Calculated properties

reaction Ru(EtCp)* + O* → Ru(cyclo[C(CH2CH3)CCHCHCH])* + OH* on Ru(10-15) / harmonic transition-state theory on r2SCAN+rVV10//rev-vdW-DF2 (remark: the same calculation in rev-vdW-DF2 missed its lab check on barriers; the barrier may be far too high, as the path may not begin at the reactant's lowest pose) / base-10 logarithm of the per-site forward rate constant in s⁻¹ at 200 °C and unit coverages -3.2 / base-10 logarithm of the per-site forward rate constant in s⁻¹ at 300 °C and unit coverages -0.3 / base-10 logarithm of the per-site forward rate constant in s⁻¹ at 400 °C and unit coverages 1.7 / log10 of the backward rate constant in site⁻¹ s⁻¹ at 300 °C and unit coverages 3.5
Rh(211) surface reaction C2(ad) → 2 C(ad) / harmonic transition-state theory on RPBE//rev-vdW-DF2 / 200 °C forward rate constant, log10(k/s⁻¹) -1.4 / 300 °C forward rate constant, log10(k/s⁻¹) 1.2 / 400 °C forward rate constant, log10(k/s⁻¹) 3.0 / log10 of the backward rate constant in site⁻¹ s⁻¹ at 300 °C and unit coverages -3.4
CHCHCCH* dissociation into C2H2* and CHC* on Mo(110) / harmonic transition-state theory on RPBE//rev-vdW-DF2 / 200 °C forward rate constant, log10(k/s⁻¹) 8.4 / 300 °C forward rate constant, log10(k/s⁻¹) 9.2 / 400 °C forward rate constant, log10(k/s⁻¹) 9.8 / log10 of the backward rate constant in site⁻¹ s⁻¹ at 300 °C and unit coverages 0.4
splitting of chemisorbed AlH(CH3)F into adsorbed AlH(CH3) and a fluorine adatom on Al-terminated Al3Ta(110) / harmonic transition-state theory on RPBE//rev-vdW-DF2 / 200 °C forward rate constant, log10(k/s⁻¹) 7.3 / 300 °C forward rate constant, log10(k/s⁻¹) 8.4 / 400 °C forward rate constant, log10(k/s⁻¹) 9.1 / log10 of the backward rate constant in site⁻¹ s⁻¹ at 300 °C and unit coverages 12.8 / log10 of the probability of reaction per surface impingement from the gas at 300 °C 0.0
CCHCC(C)O* dissociation into CCHC* and CCO* on Ir(211) / harmonic transition-state theory on r2SCAN+rVV10//rev-vdW-DF2 (remark: the same calculation in rev-vdW-DF2 missed its lab check on barriers) / 200 °C forward rate constant, log10(k/s⁻¹) 3.6 / 300 °C forward rate constant, log10(k/s⁻¹) 5.4 / 400 °C forward rate constant, log10(k/s⁻¹) 6.6 / log10 of the backward rate constant in site⁻¹ s⁻¹ at 300 °C and unit coverages 0.8
splitting of chemisorbed SiBrI3 into adsorbed SiBrI2 and an iodine adatom on Si-terminated NbSi2(10-12) / harmonic transition-state theory on optB88-vdW//rev-vdW-DF2 (remark: the same calculation in rev-vdW-DF2 missed its lab check on barriers; it probably has a faster way to split) / 200 °C forward rate constant, log10(k/s⁻¹) 12.3 / 300 °C forward rate constant, log10(k/s⁻¹) 12.3 / 400 °C forward rate constant, log10(k/s⁻¹) 12.3 / log10 of the backward rate constant in site⁻¹ s⁻¹ at 300 °C and unit coverages -1.3 / log10 of the probability of reaction per surface impingement from the gas at 300 °C 0.0
splitting of chemisorbed SiF4 into adsorbed SiF3 and a fluorine adatom on Si-terminated TaSi2(10-12) / harmonic transition-state theory on RPBE//rev-vdW-DF2 / 200 °C forward rate constant, log10(k/s⁻¹) 1.4 / 300 °C forward rate constant, log10(k/s⁻¹) 3.1 / 400 °C forward rate constant, log10(k/s⁻¹) 4.4 / log10 of the backward rate constant in site⁻¹ s⁻¹ at 300 °C and unit coverages 2.6 / log10 of the probability of reaction per surface impingement from the gas at 300 °C -12.7
the reaction CH3NCH2* → CH3NCH* + H* on N/Ti-terminated TiN(100) / harmonic transition-state theory on r2SCAN+rVV10//rev-vdW-DF2 (remark: the same calculation in rev-vdW-DF2 missed its lab check on barriers) / 200 °C forward rate constant, log10(k/s⁻¹) 1.2 / 300 °C forward rate constant, log10(k/s⁻¹) 3.1 / 400 °C forward rate constant, log10(k/s⁻¹) 4.4 / log10 of the backward rate constant in site⁻¹ s⁻¹ at 300 °C and unit coverages 6.5 / log10 of the probability of reaction per surface impingement from the gas at 300 °C -4.0